DFT results

## otherwise clean Al0.5Ga0.5As(110), reaction H* + H* → H2(g) (recombinative desorption) at two bonded surface atoms (Ga-H and As-H), 1.36 nm² cell
r2SCAN+rVV10 results
remark: this method missed its lab check on barriers; a higher saddle may lie on the way; one random arrangement of the alloy
activation energy barrier (E<sub>a</sub>): 1.37 eV
reverse reaction barrier relative to the adsorbed product state: 1.30 eV

## ZnO (wurtzite), Be content 4.17% of cation sites, stress-free, one quasi-random Zn46Be2O48 cell
LDA results
remark: the same calculation in r2SCAN+rVV10 missed its lab check
electronic dielectric constant in the basal plane: 4.84
out-of-plane optical dielectric constant (parallel to c): 4.92

## titanium disilicide (TiSi<sub>2</sub>) (Fddd), Au<sub>Si</sub> defect, rich limits set by the pure elements or spontaneous vacancies, ignoring other compounds
PBEsol on r2SCAN geometries results
remark: not checked against measurements
defect formation energy of dissolved Au, Ti-rich chemical potentials, bulk Au reference: 0.83 eV
defect formation energy of dissolved Au, Si-rich chemical potentials, bulk Au reference: 1.83 eV

## removal of one fluorine atom from an isolated Mo(SiH<sub>3</sub>)F<sub>5</sub> molecule to leave Mo(SiH<sub>3</sub>)F<sub>4</sub>
PBE0-D3(BJ)//ωB97X-D3(BJ) results
remark: not checked against measurements
BDE(0 K): 3.43 eV

## an NbOI2-type monolayer of NbOCl2, at +2% strain along the metal-oxygen chain axis with the other axis held, relaxed from a polar start
r2SCAN+rVV10 results
remark: this method missed its lab check
polar displacement of the metals along the metal-oxygen chain axis: 0.181 Å

## gaseous SiH2(SMe2)⁺, doublet, cation of: (dimethyl sulfide)dihydridosilicon
ωB97X-D3(BJ) results
q<sub>Hirshfeld</sub>(Si): 0.38 e
Hirshfeld net atomic charge of each hydrogen atom bonded only to the central silicon atom: -0.02 e
Hirshfeld charge on the dimethyl sulfide ligand: 0.65 e
Hirshfeld spin population ρ<sub>spin</sub>(Si): 0.77
Hirshfeld spin density on each terminal H of the central Si atom: 0.05
Hirshfeld spin population on the dimethyl sulfide ligand: 0.12

## AlMe2Cl adsorbed on bare Ge(111), with adatoms and rest atoms (2×2), coverage 0.60 per nm², intact
ωB97M-V//r2SCAN+rVV10 results
remark: the same calculation in r2SCAN+rVV10 missed its lab check; counts from the monomer, though the vapour can be largely dimers
E<sub>slab</sub>+ads − E<sub>slab</sub> − E<sub>ads</sub>,free: -1.17 eV

## alpha-quartz germania, F<sub>O</sub> defect, charge 0, spin 1/2, about C1 symmetry, nucleus: O with 2 Ge at 1.73 to 1.76 Å, 3.42 Å from the atom with the most spin
r2SCAN on HSE06 geometries results
remark: this charge is never the stable one
electric quadrupole interaction constant eQV_zz/h of O-17: -7.45 MHz
N↑ − N↓ in the atom's Voronoi cell: 0.013 electrons

## Pca2_1 HfO<sub>2</sub> (001) slab in vacuum (6 cation layers), polar axis c, 1×2 cell, with 2 × (OH⁻ added on the positive face and H⁺ added on the negative face), doped with 1 Ti for Hf per 52 Å² cell, dopants in the outermost cation layer at the polarization's positive face
r2SCAN+rVV10 results
remark: this method missed its lab check
dopant segregation energy from the center of the film (negative when segregation is favored): -0.989 eV per Ti

## reduced-density amorphous InGaZnO<sub>4</sub> (ρ = 5.53 g cm⁻³), O atom (bonded to 2 In and 1 Ga; 2.93 Å from the defect) at an O vacancy (charge 0; the missing O was bonded to 1 In, 1 Ga and 1 Zn; nearest metals Zn at 1.4 Å, Ga at 1.7 Å, In at 1.9 Å, Zn at 2.8 Å and Zn at 3.4 Å)
HSE06 on r2SCAN geometries results
remark: such values missed their lab check; a learned potential made the glass
C_Q(¹⁷O): 5.95 MHz

## (0001) surface of GaN, hydrogen-terminated away from the reaction site, reaction NH2* + H* → NH3(g) (recombinative desorption) at two neighbouring top atoms (Sc-NH2 and Ga-H), H on three top atoms in four, 1.05 nm² cell
ωB97M-V//r2SCAN+rVV10 results
remark: r2SCAN+rVV10 missed its lab check on barriers; the surface rearranged as it relaxed
activation energy barrier (E<sub>a</sub>): 2.52 eV
reverse reaction barrier relative to the adsorbed product state: 0.80 eV
energetic span of the reaction path, desorption included (largest rise from any state to a later one): 3.34 eV

## a-C:H with 36 at.% H (modeled as C<sub>96</sub>H<sub>54</sub>), one N2 molecule, at one cell's bottleneck, in a ring of 26 C atoms, centred 1.4 Å from the nearest atom of the undisturbed glass, closest contact N to H 1.69 Å
transition-state theory on r2SCAN+rVV10 results
remark: not checked against measurements; the glass is a bond-switching model; for the intact gas, which may also react with the glass; uncertain by an order of magnitude or more; a real film may be far more permeable
decadic logarithm of the gas permeability coefficient in mol·m⁻¹·s⁻¹·Pa⁻¹ for that cell at infinite dilution and 25 °C: -54.9
decadic logarithm of the gas permeability coefficient in mol·m⁻¹·s⁻¹·Pa⁻¹ for that cell at infinite dilution and 200 °C: -40.4
decadic logarithm of the gas permeability coefficient in mol·m⁻¹·s⁻¹·Pa⁻¹ for that cell at infinite dilution and 400 °C: -33.0

## non-crystalline In–Ga–Zn oxide with [In]:[Ga]:[Zn] = 1:1:2, Zn atom (neighbours O at 1.93, 1.95, 1.95 and 2.12 Å; H at 1.96 Å; nearest metal Zn at 2.98 Å; 1.96 Å from the defect) at interstitial H (charge 0; as H on metal; nearest metals Zn at 1.7 Å, Zn at 2.0 Å, Ga at 2.6 Å, Ga at 3.3 Å and In at 3.3 Å)
HSE06 on r2SCAN geometries results
remark: a learned potential made the glass; the structure isn't a minimum in HSE06; this form is never the stable one in HSE06
integrated s spin density within the atom's PAW sphere: -0.010 electrons
p contribution to the atom's net spin in its projector augmented-wave (PAW) sphere: -0.005 electrons
n<sub>d</sub>↑ − n<sub>d</sub>↓ in the atom's PAW sphere: 0.031 electrons

## amorphous TiO<sub>2</sub> with 4.1 OH/nm², reaction O-H* + Ru(EtCp)2 → O-Ru(EtCp)* + EtCpH (Ru(EtCp)2 = bis(ethylcyclopentadienyl)ruthenium), 1.46 nm² cell, gas at 10 Pa
transition-state theory on HSE06-D3(BJ)//r2SCAN+rVV10 results
remark: not checked against measurements; one patch of a glass that a learned potential made
Arrhenius desorption energy E<sub>des</sub> of the gaseous product, T = 250 °C: 1.35 eV
decadic logarithm of the rate constant for release of the gaseous product from the surface in s⁻¹ at 250 °C: 5.3

## clean (10-10) surface of GaN following HCl adsorption to a coverage of 9.1 molecules/nm², removal of one surface atom as NH3(g), 0.99 nm² cell
r2SCAN+rVV10 results
remark: not checked against measurements; a rebuilt layer, which a real surface needn't reach; an upper bound
energy required for removal at the least strongly held site found, any ligands being taken from the surface: 0.89 eV

## 4H-silicon carbide, (Ti<sub>Si</sub> + V<sub>C</sub>) complex, 4H polytype, charge -1, spin 1/2, on the hexagonal site of C and the quasi-cubic site of Si, about Cs symmetry, nucleus: Ti with 3 C at 2.07 to 2.19 Å and 1 Si at 2.63 Å, part of the defect and with the most spin
PBEsol on HSE06 geometries results
N↑ − N↓ in the atom's Voronoi cell: 0.279 electrons

## the reaction CH2CH* → CH2C* + H* on Ru(10-15)
rev-vdW-DF2 results
remark: not checked against measurements
ΔE<sub>rxn</sub> (species adsorbed separately): -0.65 eV

## In-Zn-O in the amorphous phase (In:Zn at. ratio 5:1), Zn atom (bonded to 3 O; to 4 O without the defect; 2.44 Å from the defect) at an O vacancy (charge +2; the missing O was bonded to 1 In and 2 Zn; nearest metals In at 2.4 Å, Zn at 2.4 Å, Zn at 2.7 Å, In at 3.6 Å and In at 3.7 Å)
r²SCAN results
remark: not checked against measurements; a learned potential made the glass; without the cell's charged background, about 0.2 eV higher per unit of positive charge; with the core hole its sign may differ
Zn 1s binding energy shift in the initial-state approximation, relative to the Zn mean in the pristine film: 0.91 eV
defect-induced initial-state shift in the Zn 1s binding energy of the same atom: 1.02 eV

## the gas-phase dissociation NbMe → Nb + CH3
r2SCAN-D4//ωB97X-D3(BJ) results
remark: not checked against measurements
BDE(0 K): 2.37 eV

## the gas-phase dissociation Ir(OMe)2⁺ → Ir(OMe)⁺ + OCH3
ωB97M-V//ωB97X-D3(BJ) results
remark: not checked against measurements; unsure, as CCSD(T) disagrees
dissociation energy D_0: 4.25 eV

## Si monovacancy in the vicinity of the Si<sub>0.75</sub>Ge<sub>0.25</sub>(001)/SiO<sub>2</sub> interface with Si<sub>0.75</sub>Ge<sub>0.25</sub> biaxially strained to the Si lattice parameter, 0.6 Å into the Si0.75Ge0.25 from interface 2, at a site bonded to 2 O + 2 Si
HSE results
remark: one site in one model; one charge is only metastable; includes a wider rearrangement of the stack; not converged with the cell's size; this method missed its lab check
thermodynamic charge transition level ε(+1/0) referenced to the Si<sub>0.75</sub>Ge<sub>0.25</sub> valence band maximum: -0.06 eV
trap depth below the Si<sub>0.75</sub>Ge<sub>0.25</sub> conduction band edge, +1/0 transition: 0.97 eV
trap energy E<sub>T</sub> − E<sub>V</sub> for the +1/0 transition, with respect to the a-SiO<sub>2</sub> valence band: 4.33 eV
CTL (+1/0) depth below the a-SiO<sub>2</sub> CBM: 3.14 eV
thermodynamic charge transition level ε(0/-1) referenced to the Si<sub>0.75</sub>Ge<sub>0.25</sub> valence band maximum: 1.60 eV
trap depth below the Si<sub>0.75</sub>Ge<sub>0.25</sub> conduction band edge, 0/-1 transition: -0.69 eV

## an isolated pair of neutral Cr and Hf atoms, lowest electronic state found, relative to the separate atoms
scalar-relativistic r2SCAN results
remark: not checked against measurements
interatomic potential at 0.3 Å: 9576.4 eV
interatomic potential at 0.35 Å: 6366.2 eV
interatomic potential at 0.4 Å: 4318.1 eV
interatomic potential at 0.45 Å: 2993.5 eV
interatomic potential at 0.5 Å: 2130.2 eV
interatomic potential at 0.6 Å: 1147.2 eV

## hydrogenated amorphous silicon carbon nitride (SiCN:H) with 39 at.% H (model composition Si<sub>36</sub>N<sub>22</sub>C<sub>28</sub>H<sub>54</sub>), reaction Si-H + H2O → Si-OH + H2 of one molecule with one Si-H bond, at one 1.49 Å bond picked as typical, with the attacked Si bonded to 1 H, 1 N and 2 C, and the leaving H to 1 Si
PBE0-D3(BJ) on r2SCAN+rVV10 geometries results
remark: barely checked against measurements; the glass is a bond-switching model; probably about 0.2 eV too low, to judge by coupled cluster on molecules
energy of the transition state with respect to the separated reactants (free molecule and glass): 1.55 eV
reaction barrier measured from the molecule's most stable state beside the bond: 2.19 eV

## PTi<sub>2</sub> (P-62m)
optB88-vdW//rev-vdW-DF2 results
remark: not checked against measurements
formation energy (from solid Ti and black phosphorus): -1.07 eV atom⁻¹

## the reaction Pt(MeCp)(CH3)3* + O* → Pt(MeCp)(CH2)(CH3)2* + OH* on Pt(111)
harmonic transition-state theory on r2SCAN+rVV10//rev-vdW-DF2 results
remark: the same calculation in rev-vdW-DF2 missed its lab check on barriers
log10 of the forward rate coefficient in s⁻¹ per surface site at 200 °C, for unit coverages of the reactants: -3.3
log10 of the forward rate coefficient in s⁻¹ per surface site at 300 °C, for unit coverages of the reactants: -0.5
log10 of the forward rate coefficient in s⁻¹ per surface site at 400 °C, for unit coverages of the reactants: 1.5
log10 of the backward rate constant in site⁻¹ s⁻¹ at 300 °C and unit coverages: -13.5

## clean Cu(111), reaction 2 C6H5S* → (C6H5S)2 at a full inhibitor layer of benzenethiol (bound by PhSH → C6H5S* + ½ H2; 5.4 per nm²), 1.48 nm² cell
transition-state theory on optB88-vdW//r2SCAN+rVV10 results
remark: r2SCAN+rVV10 missed its lab check on layers' densities and losses; from a constrained structure, not a true saddle; the loss may only thin the layer; with estimated vibrations
log10 of the net rate per site in s⁻¹ at 150 °C, ignoring competing reactions: -5.7
log10 of the net rate per site in s⁻¹ at 250 °C, ignoring competing reactions: -2.0
log10 of the net rate per site in s⁻¹ at 350 °C, ignoring competing reactions: 0.5
log10 of the net rate per site in s⁻¹ at 450 °C, ignoring competing reactions: 2.3

## N vacancy near the interface of a SiO<sub>2</sub> layer on top of Si<sub>3</sub>N<sub>4</sub>, 5.8 Å into the amorphous Si3N4 from interface 1, at a site bonded to 3 Si
HSE results
remark: one site in one model
total spin magnetic moment (q = -1): 0.00 μB
closest Si–Si distance across the vacancy at charge -1: 2.38 Å

## o-ZrO<sub>2</sub> (Pca2₁, polar) with 1.56% of O sites vacant and uncompensated, (111) film at -2% biaxial strain, Zr32O63 cell
r2SCAN+rVV10 results
Q<sub>Bader</sub>(Zr), mean: 2.65 e
Q<sub>Bader</sub>(O), mean: -1.34 e

## amorphous Al<sub>2</sub>O<sub>3</sub> with 7.2 OH/nm², reaction O-H* + hexyne → O-(hexyne·H)* (hexyne = 3-hexyne), 1.11 nm² cell
rev-vdW-DF2//r2SCAN+rVV10 results
remark: not checked against measurements; includes a surface proton's move; one patch of a glass that a learned potential made; the slab has a lower form
energy change from isolated reactants to adsorbed products, surface annealed: -0.60 eV

## O vacancy in amorphous In–Ga–Zn–O with a cation ratio In:Ga:Zn of 2:1:2
HSE06 (relaxed in HSE06) results
remark: a learned potential made the glass; not checked against measurements; the RPA puts such levels lower in energy; leaves out sites that trap nothing; some of its traps are shallow in r2SCAN, and may ionise in a larger cell
std. dev. of the charge-state transition level ε(+2/0) over sites: 0.39 eV
standard deviation over sites of the transition level ε(+2/0), including any exothermic hop at each charge: 0.39 eV
σ[ε(+2/0)] over sites, both charges kept on one site: 0.29 eV

## aqueous conversion of [In(H2PO4)2(H2O)4]⁺ (octahedral, singlet, ligand bound by 2 phosphoryl O, protonated at phosphoryl O ×4) to [In(H2PO4)2(H2O)3]⁺ (octahedral, singlet, ligand bound by 3 phosphoryl O, protonated at phosphoryl O ×4), balanced by liquid water; ligand, in any protonation state: phosphate
PBE0-D3(BJ)/SMD//B3LYP-D4 with no outer waters results
remark: not checked against measurements
standard Gibbs energy difference (products − reactants) at 25 °C: 15.6 kJ/mol

## gas-phase dissociative electron attachment e⁻ + SnH2(tBu) → SnH(tBu) + H⁻
CCSD(T)//ωB97X-D3(BJ) results
remark: not checked against measurements
thermodynamic threshold energy at 0 K: 1.31 eV